DFT results

formula; symmetry; system; theory; remark; result
otherwise H-covered Ge(001)-2×1; -; "reaction SiH2* → Si* + H2(g) (elimination from an adsorbed fragment; the group's H leaves with one of its own H atoms) bridging neighbouring atoms of two dimers in one row (Ge and Ge), 2.56 nm² cell"; transition-state theory on HSE06-D3(BJ)//r2SCAN+rVV10; not checked against measurements; "common logarithm of the reaction rate constant over the barrier (s⁻¹) at T = 300 °C -3.3; common logarithm of the reaction rate constant over the barrier (s⁻¹) at T = 400 °C -0.7; common logarithm of the reaction rate constant over the barrier (s⁻¹) at T = 500 °C 1.1"
Ir(C2H5)(CO)3(a) → Ir(CO)3(a) + C2H5(a) on the iridium (111) surface; -; -; harmonic transition-state theory on optB88-vdW//rev-vdW-DF2; "the same calculation in rev-vdW-DF2 missed its lab check on barriers; the barrier may be far too high, as the path may not begin at the reactant's lowest pose"; log10 of the site-normalized backward rate constant in s⁻¹ at unit coverages, 300 °C -0.7
single K interstitial in amorphous sp² BN; -; charge +1, Fermi level at mid-gap, mean over cells' lowest sites; HSE06 on r2SCAN geometries; "not checked against measurements; the glass is a bond-switching model; the guest binds to a flaw of the glass in some cells; the glass settled further in some cells"; E_sol (ref. free K atom) -2.82 eV
ScBr3* + AlI2* -> AlBrI2* + ScBr2* on Al/Sc-terminated Al3Sc (111); -; -; rev-vdW-DF2; this method puts whole depositions too far uphill; reaction energy with each species adsorbed separately 0.71 eV
methylated amorphous SiO2 with 2.8 Si-CH3/nm² and 1.4 OH/nm² (model of SiOCH); -; reaction MoF6 → MoF5* + F* (opening one of the surface's Si-O bonds), 1.45 nm² cell, gas at 10 Pa; transition-state theory on optB88-vdW//r2SCAN+rVV10; "r2SCAN+rVV10 missed its lab check on sticking probabilities; one patch of a glass that a learned potential made; the slab may have a lower form; with estimated vibrations"; log10 of the surface reaction rate constant relative to the adsorbed state, k in s⁻¹, T = 250 °C 0.6
cubic BAs; F-43m; Cl on As's site, neutral, 2 unpaired electrons, 1e20 defects/cm³, 300 K, relaxation-time approximation; HSE06 (partly with r2SCAN force constants) + T-matrix and Boltzmann transport; "the same calculation in r2SCAN missed its lab check; leaves out scattering by the defect's spin or reorientation; from a small supercell, whose images affect the defect strongly"; "frequency at which the cumulative κ_L reaches 50% of its total 2.6 THz; phonon MFP Λ at κ_cum/κ_L = 50% 340 nm"
InGaZnO4 (amorphous, low density, 5.24 g/cm³); -; "In atom (bonded to 5 O; 3.51 Å from the defect) at interstitial H (charge -1; as H on metal; nearest metals Zn at 1.7 Å, Zn at 1.8 Å, Ga at 3.3 Å, In at 3.5 Å and In at 3.6 Å)"; HSE06 on r2SCAN geometries; "such values missed their lab check, which had only other elements; a learned potential made the glass; usually not the lowest form at this charge; includes a lasting rearrangement of the glass"; ¹¹⁵In NQCC (C_Q) -208 MHz
fcc Cu symmetric tilt Σ5 (310)/[001] GB with Zn solute; -; substituting for Cu 2.7 Å from the boundary plane, one solute atom per 0.81 nm²; DFT (r2SCAN); this method missed its lab check; dopant or impurity segregation energy, bulk Cu substitutional site as zero (negative if trapped) -0.03 eV
oxygen vacancy near the Si4O5N2/Si(001) interface; -; 1.9 Å into the amorphous Si4O5N2 from interface 1, total charge 0, reaction: Si-Si + H2 → Si-H + H-Si; hybrid DFT (HSE06); "one path at one site in one model; not checked against measurements"; "E_IS − E(site⁰) − E(H2, gas) 0.43 eV; transition-state energy, E_TS, with the bare neutral site and H2 in the gas phase as the energy zero 2.27 eV; energy of the final state with respect to the neutral site plus free H2 0.10 eV"
the gas-phase dissociation TiCl4(NCMe)⁻ (in loosely held pieces) → TiCl4⁻ + MeCN; -; NCMe: acetonitrile; ωB97M-V//ωB97X-D3(BJ); not checked against measurements; dissociation energy at 0 K 0.44 eV
the gas-phase reaction BEt3 + H2O → BEt2(OH) + C2H6; -; -; ωB97M-V//PBE0-D3(BJ); -; "enthalpy change of the reaction at 298 K -133.3 kJ/mol; ΔG_rxn at 298 K and 1 bar -136 kJ/mol; ΔG_rxn at 500 K and 1 bar -138 kJ/mol; ΔG_rxn at 700 K and 1 bar -139 kJ/mol"
monoclinic hafnium dioxide; #14; substitutional B impurity at the Hf site (B_Hf), charge -1, atom: Hf with 7 O at 2.00 to 2.30 Å and 1 B at 2.55 Å, 2.6 Å from the defect; PBEsol ΔSCF on r2SCAN geometries; "such values missed their lab check, which had only other elements; the frozen core may make Hf's shifts 10 to 20% too large"; Hf 4f core-level shift relative to the perfect crystal 0.05 eV
Mo on Ru's site in amorphous Ru37Ta37N26; -; mean over sites; DFT (r2SCAN); "not checked against measurements; a learned potential made the glass; only 2 sites gave a value; sites were chosen for an easy hop of the host's atom"; "binding energy of the solute–V_Ru pair at neighbouring sites (positive = bound) 0.18 eV; jump barrier into an adjacent ruthenium vacancy 1.04 eV; E_a(vacancy hop) − E_a(Ru self-hop), from barrier difference minus vacancy binding -0.60 eV"
single Au atom on unsupported 1H-phase WS2 monolayer with one substitutional O at an upper-face S site; -; -; HSE06+rVV10 on r2SCAN+rVV10 geometries; the same calculation in r2SCAN+rVV10 missed its lab check; "E_bind at the most favourable binding site, free-atom reference, positive when bound 0.73 eV; energy at the penetration transition state, referenced to the free atom 5.78 eV; ΔE_min (ref. adatom on pristine sheet) 0.00 eV; saddle-point energy for permeation through the sheet, relative to an adatom on the pristine sheet 6.51 eV"
the aqueous cleavage of the Si-N bond of Si(OSi(OH)3)(OH)2-NHSiH3 (a cluster model of nitride with silica on it) by OH⁻; -; 3 further explicit waters, etchant at 1 mol/L, associative path; LC-ωPBE-D3(BJ)/SMD//B3LYP-D4; this method missed its lab check; "ΔG(separated reactants → reactant complex) at 25 °C -23.0 kJ/mol; ΔG_TS1 referenced to the separate reactants (Si–O bond making and H transfer, T = 25 °C) 27.9 kJ/mol; free energy of intermediate 1 (adduct) at 25 °C with respect to the separated reactants 5.3 kJ/mol; Gibbs free energy change from the isolated reactants to the second transition state (hydrogen transfer) at 25 °C 36.3 kJ/mol; Gibbs free energy of the second intermediate (adduct) relative to the separated reactants at 25 °C 6.3 kJ/mol; ΔG of the product complex vs. separated reactants (25 °C) -44.7 kJ/mol"
YAG (Y3Al5O12); Ia-3d; Zn on Y's site; r2SCAN with HSE06 band edges + a polaron self-interaction correction; this method missed its lab check on levels; "zero-phonon line for electron capture in charge state 0 4.55 eV; lattice relaxation energy for electron capture by the 0 charge state 1.28 eV; mean phonon energy ħω for electron capture at q = 0 65 meV; lower bound on the Huang–Rhys factor S for electron capture in charge state 0 19.6; classical NMP barrier (e⁻ capture, initial charge state 0) 2.10 eV; FWHM at 300 K of the luminescence from electron capture by a centre of charge 0 0.74 eV"
splitting of surface-bound Ta(NH3)I3 into surface-bound TaI3 and NH3 on the nitrogen-terminated (10-11) face of the epsilon phase of TaN; -; -; harmonic transition-state theory on optB88-vdW//rev-vdW-DF2; "the same calculation in rev-vdW-DF2 missed its lab check on barriers; only an estimate, as no saddle converged"; "log10 of the forward rate constant in s⁻¹ at 200 °C 6.7; log10 of the forward rate constant in s⁻¹ at 300 °C 8.0; log10 of the forward rate constant in s⁻¹ at 400 °C 8.9; log10 of the site-normalized backward rate constant in s⁻¹ at unit coverages, 300 °C 1.8"
disordered RuO2 layer on Ru(0001), with 3.8 OH per nm² (a model of ruthenium's native oxide); -; "reaction SiMe3(NMe2) → C5H14NSi* + H* (by C-H scission; SiMe3(NMe2) = (dimethylamino)trimethylsilane), 1.57 nm² cell"; optB88-vdW//r2SCAN+rVV10; "not checked against measurements; its electronic state is in doubt; one patch of a glass that a learned potential made"; ΔE_r for forming the adsorbed products from the non-interacting reactants -2.14 eV
Zn/V co-doped rocksalt AlN with 33.3% Zn and 16.7% V on the cation sites; -; stress-free, one quasi-random Al24Zn16V8N48 cell; r2SCAN+rVV10; -; "average Bader charge of Al 2.53 e; average Bader charge of V 2.00 e; average Bader charge of Zn 1.21 e; average Bader charge of N -2.00 e"
single Au atom on unsupported 1H-phase WSe2 monolayer with one substitutional O at an upper-face Se site; -; at the transition state for passing through; r2SCAN+rVV10; -; "height relative to the layer mid-plane (negative below) -0.71 Å; Bader effective charge of Au, positive for electron loss -0.30 e; Hirshfeld magnetic moment of Au 0.04 Bohr magnetons; spin moment of the whole cell (N↑ − N↓) 1 Bohr magnetons; minimum Au–Se distance 2.38 Å; minimum Au–W distance 2.50 Å"
N_O defect in a-Ga-Zn-O (Ga/Zn = 1/1); -; at an O site originally bonded to Ga at 1.80 Å, Zn at 1.85 Å, Zn at 1.96 Å; HISS; "a learned potential made the glass; not checked against measurements, and a related check on crystals missed; a single hole may be bound too weakly; one site in one model"; effective correlation energy U 0.82 eV
amorphous oxide with a metal composition of In:Ga:Zn = 4:2:3; -; "In atom (bonded to 6 O; 2.70 Å from the defect) at interstitial H (charge +1; as a hydroxyl; nearest metals Zn at 2.4 Å, In at 2.4 Å, In at 2.7 Å, In at 2.8 Å and In at 3.0 Å)"; DFT (r2SCAN); "not checked against measurements; a learned potential made the glass; without the cell's charged background, about 0.2 eV higher per unit of positive charge; with the core hole its sign may differ"; "initial-state contribution to the In 1s binding energy shift from the average over In atoms in the defect-free film 0.19 eV; In 1s binding energy shift without final-state effects, relative to the same atom in the absence of the defect 0.10 eV"
gas-phase dissociative ionization e⁻ + AlH3(OMe2) → AlH2(OMe2)⁺ + H + 2 e⁻; -; -; r2SCAN-D4//ωB97X-D3(BJ); not checked against measurements; reaction threshold energy from thermochemistry at 0 K 8.95 eV
NH2- and NH-covered beta-phase Si3N4(0001) (6.0 and 6.0 per nm², respectively); -; "S atom (bonded to N of the surface; accepting 2 H bonds from N) of adsorbed atomic S, coverage 0.67 per nm²"; r2SCAN ΔSCF on r2SCAN+rVV10 geometries; "not checked against measurements; at best metastable, as a reacted form is lower"; "S 2p3/2 CLS relative to S coordinated to 2 H in an isolated H2S molecule -5.06 eV; S 2p3/2 XPS shift due to initial-state effects, relative to S with 2 bonded H neighbors in H2S vapor -2.79 eV; S 2p3/2 final-state shift (screening part only) vs. S bonded to 2 H in H2S(g) -2.27 eV"
gas-phase reaction Al(acac)I2 → Al(acac)I + I; -; acac: acetylacetonate; PBE0-D3(BJ); not checked against measurements; "molar reaction enthalpy at 298 K 355.8 kJ/mol; entropy change of the reaction at 298 K and 1 bar 143 J/(mol K)"
LuRu; #221; (111) top surface, current along [10-1], single crystal with fully diffuse surfaces; r2SCAN + a Boltzmann size-effect model; "not checked against measurements; its bulk resistivity comes from a calculation that missed its lab check"; "electrical resistivity at T = 295 K for a square cross-section interconnect line with 5 nm width 22.4 micro-ohm cm; electrical resistivity at T = 295 K for a square cross-section interconnect line with 10 nm width 14.7 micro-ohm cm; electrical resistivity at T = 295 K for a square cross-section interconnect line with 20 nm width 10.8 micro-ohm cm"
the gas-phase ligand exchange Zn(CH3)2 + AlH3 → ZnH(CH3) + AlH2(CH3); -; -; ωB97X-D3(BJ); -; "Zn–C interatomic distance for the bond that reacts in the first reactant 1.94 Å; Zn–C Mayer bond order in the first reactant (reacting bond) 1.01; atomic charge of Zn in the first reactant from Hirshfeld population analysis 0.48 e; Al–H bond length (reacting bond, second reactant) 1.59 Å; Mayer bond order of the reacting Al-H bond in the second reactant 0.95; Hirshfeld charge of the aluminum atom in the second reactant 0.49 e"
Rh(111) with a terrace Br coverage of 4.0 nm⁻²; -; etch step *RhBr + *Br → RhBr2(g) (the Rh is an adatom, and takes Br from the terrace), 0.99 nm² cell; r2SCAN+rVV10; r2SCAN+rVV10's magnetism here may be an artefact; "r(Rh-Br) at the TS, bond formed 3.30 Å; length of the shortest of 3 scissile Rh-Br bonds in the transition-state geometry 2.48 Å; length of the longest of 3 scissile Rh-Br bonds in the transition-state geometry 4.00 Å; lower bound on the imaginary frequency of the transition state 44 cm-1"
diamond cubic silicon; -; S on a lattice site (S_Si), charge +1, spin 1/2, about C3v symmetry, nucleus: Si with 3 Si at 2.35 Å and 1 S at 2.42 Å, 3.97 Å from the atom with the most spin; r2SCAN on HSE06 geometries; the isotropic part lacks core polarization; "isotropic ²⁹Si hyperfine parameter A_iso -29.5 MHz; axial component b of the ²⁹Si hyperfine tensor (A∥ = a + 2b) -10.7 MHz"
4H-silicon carbide; -; substitutional Mn impurity at the Si site (Mn_Si), 4H polytype, charge 0, spin 3/2, on the hexagonal site of Si, about C3v symmetry, nucleus: C with 3 Si at 1.84 to 1.85 Å and 1 Mn at 2.00 Å, 2.0 Å from the atom with the most spin; r2SCAN on HSE06 geometries; "may be spin-contaminated; in a test radical the isotropic part was over 25% off the all-electron value"; "isotropic ¹³C hyperfine coupling constant 3.89 MHz; axial component b of the carbon-13 hyperfine tensor (A∥ = a + 2b) 3.30 MHz"
a shorted capacitor of wurtzite AlN (0001) between RuO2-ended SrRuO3(001) electrodes; -; 8 cation planes thick, cubic perovskite SrRuO3 strained to fit the film, single domain, planes counted from the interface that the polarization points away from; r2SCAN+rVV10; "not checked against measurements; an electrode reconstructed; an interface reacted"; "g(E_F) for cation layer 7 0.0012 per eV per cation; g(E_F) for cation layer 8 0.0033 per eV per cation"
nitrogen-containing SiO2 on the ±(0001) surfaces of 4H-SiC; -; "C atom (bonded to 3 Si at 1.81 to 1.85 Å; 1.6 Å from the defect's centre; 0.9 Å into the 4H-SiC from the interface at the C face (000-1) of 4H-SiC) at interstitial H (charge -1; 0.7 Å into the amorphous SiO2 from the interface at the C face (000-1) of 4H-SiC) in a stack"; HSE06 ΔSCF; "atoms' shifts narrowly missed their lab check; one small model of the interface; the H stays a proton, with its electrons on the stack's own atoms"; C 1s XPS chemical shift from the mean binding energy in the defect-free 4H-SiC interior -1.40 eV